Calculated properties

gaseous Rh(O2CH), name: (formato)rhodium by G0W0@ωB97X-D3(BJ)//ωB97X-D3(BJ) (remark: not checked against measurements) -> binding energy of occupied level 7 (counted from the highest, with levels of like energy grouped) 11.1 eV, binding energy of occupied level 8 (counted from the highest, with levels of like energy grouped) 11.3 eV, binding energy of occupied level 9 (counted from the highest, with levels of like energy grouped) 11.9 eV, binding energy of occupied level 10 (counted from the highest, with levels of like energy grouped) 14.7 eV, binding energy of occupied level 11 (counted from the highest, with levels of like energy grouped) 15.4 eV, binding energy of occupied level 12 (counted from the highest, with levels of like energy grouped) 16.3 eV
wurtzite AlN [P6$_3$mc], Zn$_{Al}$-Va$_{Al}$ pair, charge 0, spin 1, about Cs symmetry, nucleus: N with 2 Al at 1.85 Å and 1 Zn at 1.98 Å, 3.51 Å from the atom with the most spin by DFT-HSE06 (remark: the ground state is unsure; may be spin-contaminated) -> isotropic ¹⁴N hyperfine coupling a -10.5 MHz, axial ¹⁴N hyperfine coupling b (A∥ = a + 2b) -17.6 MHz, quadrupole coupling eQVzz/h of ¹⁴N 6.11 MHz, field-gradient asymmetry η 0.04, net spin on the atom (in its Voronoi cell) -0.787 electrons, net s spin on the atom (in its PAW sphere) -0.017 electrons
the gas-phase protolysis SiCl2(CH3)(N(CH3)2) + HCl → SiCl3N(CH3)2 + CH4 by transition-state theory with Eckart tunneling on r2SCAN-D4//ωB97X-D3(BJ) (remark: the same calculation in ωB97M-V missed its lab check on rates) -> log10 of the rate constant in cm³ molecule⁻¹ s⁻¹ (100 °C, high-pressure limit) -38.6, log10 of the rate constant in cm³ molecule⁻¹ s⁻¹ (200 °C, high-pressure limit) -33.4, log10 of the rate constant in cm³ molecule⁻¹ s⁻¹ (300 °C, high-pressure limit) -30.0, log10 of the rate constant in cm³ molecule⁻¹ s⁻¹ (400 °C, high-pressure limit) -27.5
gas-phase reaction MoCl4(NMe2) → MoCl4 + NMe2 by a collision-limit estimate on r2SCAN-D4//PBE0-D3(BJ) (remark: not checked against measurements) -> log10 of an upper bound on the high-pressure rate constant in s⁻¹ (200 °C) -0.3
rutile SnO$_2$, Pd$_{Sn}$ center, charge -1, spin 1/2, about C2h symmetry, nucleus: O with 1 Pd at 2.04 Å and 2 Sn at 2.05 Å, 2.04 Å from the atom with the most spin, mean of 2 alike by PBEsol on HSE06 geometries -> isotropic ¹⁷O hyperfine coupling a -23.6 MHz, axial ¹⁷O hyperfine coupling b (A∥ = a + 2b) -2.59 MHz, quadrupole coupling eQVzz/h of ¹⁷O 8.09 MHz, net spin on the atom (in its Voronoi cell) 0.015 electrons
HCO(a) → CO(a) + H(a) on the Al-terminated (10$\bar{1}$1) face of Ni$_2$Al$_3$ by optB88-vdW//rev-vdW-DF2 (remark: the same calculation in rev-vdW-DF2 missed its lab check; a much lower path may exist) -> activation barrier from the adsorbed reactant 1.77 eV
fragmentation of surface-bound MoO(HCl)(NH) into surface-bound MoO(NH) and HCl on the (001) face of beta-Mo$_2$N terminated by molybdenum and nitrogen by rev-vdW-DF2 (remark: this method missed its lab check; the program warned about an electronic state; no saddle was found on the path) -> energy of the proposed path's top above the adsorbed reactant 0.32 eV
a-ZrO$_2$ on a-Al$_2$O$_3$, O atom (bonded to 1 Al at 1.77 Å and 2 Zr at 1.96 to 2.62 Å; 1.5 Å from the defect's centre; 0.3 Å into the amorphous ZrO2 from the interface) at an O vacancy (charge +2; 1.1 Å into the amorphous Al2O3 from the interface) in a stack by HSE06 ΔSCF (remark: atoms' shifts narrowly missed their lab check; one small model of the interface) -> core-level O 1s binding-energy shift (relative to the mean line inside the amorphous ZrO2 without the defect) 0.99 eV
sapphire (Al$_2$O$_3$), Y$_{Al}$-Va$_{O}$ pair, charge -1, spin 1/2, about C1 symmetry, nucleus: O with 4 Al at 1.83 to 1.98 Å, 3.15 Å from the atom with the most spin by r2SCAN on HSE06 geometries -> quadrupole coupling eQVzz/h of ¹⁷O 1.97 MHz, net spin on the atom (in its Voronoi cell) 0.035 electrons
ordered Ga$_{0.25}$Al$_{0.75}$P [P$\bar{4}$3m], B$_{P}$ center, chemically ordered alloy, growth conditions giving the lowest formation energy, Δμ(B) = -0.2 eV, Δμ(P) = -1.05 eV with respect to elemental B and P by r2SCAN with HSE06 band edges (remark: an unsure finite-size correction; not checked against measurements) -> formation energy with Fermi level at valence band top (charge +4) 3.92 eV
non-crystalline HfSiO$_4$, reaction Hf-O + CH3OH → Hf-OCH3 + H-O of one molecule with one Hf-O bond, in the product, at one 1.87 Å Hf–O bond picked for a low product, with the attacked Hf bonded to 6 O, and the leaving O to 2 Hf at 149° to the bond by r2SCAN+rVV10 (remark: a learned potential made the glass; other bonds change too; the attacked bond doesn't fully break) -> Bader charge of the attacked Hf 2.67 e, Bader charge of the leaving O -1.31 e, Bader charge of the molecule's O -1.21 e, Bader charge of the transferred H 0.64 e
ZrSi$_2$ [Cmcm], Y diffusing by the vacancy mechanism, replacing Zr, paired with a vacancy on the Zr sublattice, axis lengths c < a < b by optB86b-vdW on r2SCAN geometries (remark: not checked against measurements; activation energies built on it missed their lab check) -> migration barrier (within the (010) plane) 5.15 eV, upper bound on the migration barrier (in all three dimensions) 5.65 eV, top of the highest hop in which the guest moves (above the lowest guest-vacancy pair) 5.15 eV